First-principles data

We ran PET-OMat-S (machine-learned potential) on MgCu2Zn3Si2 in P3m1, trigonal and found that its shear modulus (VRH average) is 12.17 GPa, its aggregate Young's modulus Y (VRH) is 34.45 GPa, its single-crystal elastic constant C11 is 140.8 GPa, its single-crystal elastic constant C12 is 79.96 GPa, its single-crystal elastic constant C13 is 50.45 GPa and its single-crystal elastic constant C33 is 58.82 GPa.

When ordered CdTe0.375Se0.625 in Cm, monoclinic is calculated with rVV10, the shear modulus (VRH average) is 11.31 GPa, the aggregate Young's modulus Y (VRH) is 29.50 GPa and the Poisson's ratio νH in the Hill approximation is 0.304.

When Ta4Al23 in P63/mmc, hexagonal is calculated with DFT (PBEsol), the shear modulus (VRH average) is 59.37 GPa, the aggregate Young's modulus Y (VRH) is 149.6 GPa, the single-crystal elastic constant C11 is 196.5 GPa, the single-crystal elastic constant C12 is 57.33 GPa, the single-crystal elastic constant C13 is 55.08 GPa and the single-crystal elastic constant C33 is 208.0 GPa.

We ran PET-OMat-S (machine-learned potential) on MnNi3S4 in P-43m and found that its shear modulus (VRH average) is 21.89 GPa, its aggregate Young's modulus Y (VRH) is 57.32 GPa, its single-crystal elastic constant C11 is 95.47 GPa, its single-crystal elastic constant C12 is 27.38 GPa, its single-crystal elastic constant C44 is 16.17 GPa and its Poisson's ratio νH in the Hill approximation is 0.309.

When TaPt2 in Fd-3m is calculated with r2SCAN meta-GGA (remark: doubtful), the shear modulus (VRH average) is 125.8 GPa, the aggregate Young's modulus Y (VRH) is 327.6 GPa, the single-crystal elastic constant C11 is 390.2 GPa, the single-crystal elastic constant C12 is 220.2 GPa, the single-crystal elastic constant C44 is 163.5 GPa and the Poisson's ratio νH in the Hill approximation is 0.303.

When Pd2AlPb in P21/c, monoclinic is calculated with PET-MAD-S 1.6 (machine-learned potential), the shear modulus (VRH average) is 31.80 GPa, the aggregate Young's modulus Y (VRH) is 86.04 GPa, the Poisson's ratio νH in the Hill approximation is 0.353, the longitudinal wave velocity of the polycrystalline aggregate is 3.725 km/s, the polycrystalline transverse sound velocity is 1.775 km/s and the Debye temperature (elastic) is 225.2 K.

When Na2Zn2GeSn in P-6m2, hexagonal is calculated with PET-OMat-S (machine-learned potential), the shear modulus (VRH average) is 20.12 GPa, the aggregate Young's modulus Y (VRH) is 50.86 GPa, the single-crystal elastic constant C11 is 85.19 GPa, the single-crystal elastic constant C12 is 21.30 GPa, the single-crystal elastic constant C13 is 24.78 GPa and the single-crystal elastic constant C33 is 36.50 GPa.

When Ni2Ru2Al5Si3 in Fmm2, orthorhombic is calculated with PET-OMat-S (machine-learned potential), the shear modulus (VRH average) is 32.52 GPa, the aggregate Young's modulus Y (VRH) is 90.27 GPa, the Poisson's ratio νH in the Hill approximation is 0.388, the longitudinal wave velocity of the polycrystalline aggregate is 6.005 km/s, the polycrystalline transverse sound velocity is 2.571 km/s and the Debye temperature (elastic) is 349.6 K.